compound	symmetry	theory	result
SrCaPtAg	F-43m, No. 216	r2SCAN	mean Bader basin volume (Sr) 18.3 Å³; mean Bader basin volume (Ca) 14.5 Å³; mean Bader basin volume (Pt) 36.0 Å³; mean Bader basin volume (Ag) 29.6 Å³
Tl$_2$Ag$_2$MnO$_6$	C2/m, No. 12	r2SCAN	distance to the next valence band of its spin 0.08 eV
YPSe$_4$	P-1, No. 2	HSE06	theoretical least direct gap 2.06 eV; theoretical band gap with spin-orbit coupling 1.98 eV
KCrOsO$_6$	P312, No. 149	r2SCAN	bulk over shear modulus 2.19; longitudinal sound speed 4.38 km/s; transverse sound speed 2.34 km/s; mean sound speed 2.61 km/s; Debye temperature 317 K; minimum lattice thermal conductivity 0.84 W/(m K)
CaYAuTe3	P21/m	r²SCAN+rVV10 shifted to the HSE06 gap	refractive index at 589 nm (nearly perpendicular to the ab plane) 3.46; refractive index at 589 nm (along b) 3.49; refractive index at 589 nm (at 7° from a) 3.90
NiGa	P6/mmm, No. 191	r2SCAN	interband ε2 (0.5 eV) 19; interband ε2 (0.75 eV) 18; interband ε2 (1 eV) 26; interband ε2 (1.25 eV) 31; interband ε2 (1.5 eV) 32; interband ε2 (2 eV) 18
MgNi$_7$As$_2$	I4/mmm, No. 139	r2SCAN	unscreened plasma energy of free electrons 3.68 eV; least unscreened plasma energy over polarisations 3.59 eV; lowest plasmon 18.24 eV; plasmonic quality −ε1/ε2 at 633 nm 0.38; sunlight absorbed by an opaque piece 37 %; daylight through a 10 nm film 25 %
Rb$_3$NaIrO$_4$	C2/c, No. 15	r2SCAN	nearest neighbours (Ir–O) 1.91 Å; nearest neighbours (Na–O) 2.27 Å; nearest neighbours (Rb–O) 2.82 Å